[GGA-PBE] SnHfPb2O6 (space group P4/mmm, #123): calculated smallest direct gap = 2.215 eV
[GGA-PBEsol] Y3AlO6 (space group R3) (remark: doubtful): hole mass (harmonic mean over directions) = 2.117 m_e
[GGA-PBEsol] GaSbSe3, two-dimensional crystal: mean distance to the nearest neighbour = 2.666 Å, height between the outermost atoms = 6.404 Å, lattice constant a = 3.850 Å, mean distance from the Ga site to its 6 nearest neighbours = 2.657 Å
[r²SCAN] TaK3O8 (space group I-42m, #121), ε_biax = +1.6% in the (001) plane: mean electron mass = 1.51 electron masses
[AM05] InTe, two-dimensional crystal, +1% in-plane uniaxial strain perpendicular to the shortest lattice vector: energy relative to the unstrained cell = 0.554 meV/atom, uniaxial stress, positive in tension = 0.413 N/m
[rev-vdW-DF2] CdCl2 (space group R-3m, #166), ε_biax = -1.5% in the (0001) plane: energy relative to the unstrained cell = 2.865 meV/atom, mean in-plane stress, positive in tension = -1.025 GPa
[GGA-PBE] NiCl2, sheet: lowest optical phonon at the zone centre (negative if imaginary) = 163.9 cm⁻¹
[r²SCAN] CrZr5N6 (space group Pmmm, #47): density of states within about 0.4 eV of the Fermi level = 0.300 states/eV per atom, spin polarisation near the Fermi level = 8.56 %, largest spin moment on one atom = 2.954 μB